{"compound": "Zr2NiSi2(010)", "space_group": "C2/m, no. 12", "system": "5.8 Å film", "method": "PET-OMat-S (machine-learned potential)", "surface energy [J/m²]": 2.2}
{"compound": "ScPd4Au3", "space_group": "I4/mmm", "system": "(100) surface, 10.2 Å film", "method": "GGA-PBEsol", "surface energy [J/m²]": 1.6}
{"compound": "TaNiGa(110)", "space_group": "I4mm, no. 107", "system": "12.1 Å film", "method": "r²SCAN", "surface energy [J/m²]": 2.0}
{"compound": "Ba2PtSi(010)", "space_group": "Amm2, no. 38", "system": "5.0 Å film", "method": "PET-OMat-S (machine-learned potential)", "surface energy [J/m²]": 0.3}
{"compound": "Pb2STe(001)", "space_group": "C2/m, no. 12", "system": "21.5 Å film", "method": "r²SCAN", "surface energy [J/m²]": 0.3}
{"compound": "LaRh2P2(100)", "space_group": "P4/nmm, no. 129", "system": "12.5 Å film", "method": "r2SCAN+SOC", "surface energy [J/m²]": 1.0}
{"compound": "KIrS2(11-20)", "space_group": "R-3m, no. 166", "system": "7.4 Å film", "method": "mBEEF", "remark": "doubtful: it includes the strain energy of another functional's geometry", "surface energy [J/m²]": 0.8}
{"compound": "MnFe2Ni3(100)", "space_group": "C2/m, no. 12", "system": "3.7 Å film", "method": "MEAM (force field)", "surface energy [J/m²]": 2.1}
{"compound": "AuCu2", "space_group": "I41/amd", "system": "(001) surface, 5.7 Å film", "method": "r2SCAN+rVV10+SOC", "surface energy [J/m²]": 1.5}
{"compound": "InSn", "space_group": "P-6m2", "system": "(11-20) surface, 9.7 Å film", "method": "PET-MAD-S 1.6 (machine-learned potential)", "surface energy [J/m²]": 0.3}
{"compound": "Hf2Zr7(10-10)", "space_group": "P-62m, no. 189", "system": "22.4 Å film", "method": "r²SCAN", "surface energy [J/m²]": 1.8}
{"compound": "W3MoCr2(101)", "space_group": "P4/mmm, no. 123", "system": "11.6 Å film", "method": "GGA-PBEsol", "surface energy [J/m²]": 3.8}
{"compound": "Y2Pt(001)", "space_group": "Pnma, no. 62", "system": "17.4 Å film", "method": "GGA-PBEsol", "surface energy [J/m²]": 1.1}
{"compound": "Ti3Pt2NiGe3(11-20)", "space_group": "P3m1, no. 156", "system": "4.1 Å film", "method": "LDA", "remark": "doubtful: it includes the strain energy of another functional's geometry", "surface energy [J/m²]": 2.2}
{"compound": "SrPd2Sb2(100)", "space_group": "P4/nmm, no. 129", "system": "13.9 Å film", "method": "LDA", "remark": "doubtful: it includes the strain energy of another functional's geometry", "surface energy [J/m²]": 0.9}
{"compound": "CsKCd2P2(11-20)", "space_group": "P-3m1, no. 164", "system": "8.8 Å film", "method": "HSE", "surface energy [J/m²]": 0.4}
{"compound": "Ir2Ni", "space_group": "Pnma", "system": "(001) surface, 3.9 Å film", "method": "GGA-PBEsol", "surface energy [J/m²]": 2.8}
{"compound": "Li2S(010)", "space_group": "Pnma, no. 62", "system": "7.5 Å film", "method": "SevenNet-0+D3(BJ) (machine-learned potential)", "surface energy [J/m²]": 0.8}
{"compound": "NiCuAl2", "space_group": "Fm-3m", "system": "(110) surface, 6.2 Å film", "method": "GGA-PBEsol", "surface energy [J/m²]": 1.5}
{"compound": "BaCaF2(10-10)", "space_group": "R-3m, no. 166", "system": "7.5 Å film", "method": "HSE", "remark": "doubtful: it includes the strain energy of another functional's geometry", "surface energy [J/m²]": 0.5}
{"compound": "Sc2NiGa(110)", "space_group": "P4/mmm, no. 123", "system": "9.1 Å film", "method": "r²SCAN", "surface energy [J/m²]": 1.4}
{"compound": "RuNi4Al5", "space_group": "P4/mmm", "system": "(110) surface, 8.2 Å film", "method": "GGA-PBEsol", "surface energy [J/m²]": 1.9}
{"compound": "SrCuMnSe3(010)", "space_group": "P21/m, no. 11", "system": "3.9 Å film", "method": "BEEF-vdW", "remark": "doubtful: it includes the strain energy of another functional's geometry", "surface energy [J/m²]": 0.3}
{"compound": "Ti3Ag", "space_group": "P4/nmm", "system": "(100) surface, 4.3 Å film", "method": "GGA-PBEsol", "remark": "doubtful: the cell's symmetry or starting geometry may have kept it from a lower structure", "surface energy [J/m²]": 1.9}